Computed values

* Sm3Os (Pnma), (100) surface, ending in 2 Sm over Os: DFT (r2SCAN) surface energy σ 1.04 J/m^2
* Zn2Te3O8 (C2/c), interstitial Te, in the growth that favours it most: r2SCAN with HSE06 band edges (remark: further charges may be stable) defect formation enthalpy with the Fermi energy at midgap 3.42 eV
* β-Si₃N₄, complex formed by oxygen substituting for nitrogen and oxygen substituting for nitrogen: hybrid DFT (HSE06) association energy for (O_N–O_N)⁺² from O_N⁺¹ + O_N⁺¹ (isolated defects minus complex) -0.54 eV
* Al2Ti7O15 (C2/m), (100) surface, ending in O over O and Al and, on the other side, ending in O over TiO: DFT (r2SCAN) mean E_surf 1.12 J/m^2, tensile surface stress averaged over both faces and all in-plane directions 0.0 N/m
* Ge1 Li2 O3 (Cmc2₁), (010) surface plane, terminated by O over 2 Li: DFT (r2SCAN) displacement of surface oxygen atoms away from the middle of the slab -0.12 Å
* Ba2 Hf3 O8 (C2/m), chlorine substituting for oxygen, crystallographic site 4i, (x, y, z) = (0.4, 0, 0.53): r2SCAN with HSE06 band edges (remark: further charges may be stable) unpaired electron number in the q = +1 state 0.00, unpaired electron number in the q = 0 state 1
* Mg1 O10 P2 V2 (P2₁/c), (010) surface plane, terminated by half a layer of O over V: r2SCAN+U local magnetic moment of the topmost V atoms 0.69 μ_B
* SrIn2Se4 (Fddd), (001) surface, ending in half a plane of Se over 2 Sr, 2 Se, In, In, 4 Se, In, In, 2 Se, 2 Sr, 2 Se and In, from the bulk band edges: r2SCAN+rVV10 IP 5.43 eV
* ordered Cd₀.₇₅Zn₀.₂₅Te (I4̄2m), lithium substituting for zinc: r2SCAN+rVV10 with HSE06 band edges (0/−1) defect level above the top of the valence band 0.06 eV, (0/−1) defect level below the bottom of the conduction band 1.65 eV
* Ba2 Hf1 O6 Pt1 (Fm3̄m), (100) surface plane, terminated by Ba₂O₂ over PtHfO₄, from the bulk band edges: hybrid DFT (HSE06) electron affinity (EA) 0.29 eV
* Cl2 I4 In2 Zr1 (C2/m): r2SCAN+rVV10 volume per atom 34.9 Å3/atom
* Fe1 Sb1 Se1 (P2₁/c), bromine substituting for selenium, growth conditions most conducive to defect formation: r2SCAN with HSE06 band edges defect formation enthalpy with the Fermi energy at midgap 1.24 eV
* Al1 Bi2 Br1 Cl4 Se2 (P1̄): r2SCAN+rVV10 area-normalized exfoliation energy 29.6 meV Å⁻², exfoliation energy 79 meV/atom, depth of the monolayer valence band maximum below the vacuum level 7.71 eV
* Ca1 La1 Sn1 (I4/mmm), (103) surface plane, terminated by half a layer of Ca over La: DFT (r2SCAN) mean in-plane tensile surface stress 0.5 N/m
* Fe0.25Ni0.75Si (P213), random alloy: DFT (r2SCAN) enthalpy of mixing -44.9 meV/atom, interaction parameter of mixing Ω_mix -0.479 eV per shared site, mass per unit volume 6.54 g/cm³, volume expansion relative to Vegard's rule -1.5 %
* Ag2 Ba1 Bi1 P1 (P4/nmm), (112) surface plane, terminated by P over Ag: r2SCAN+rVV10 displacement of surface phosphorus atoms away from the middle of the slab -0.22 Å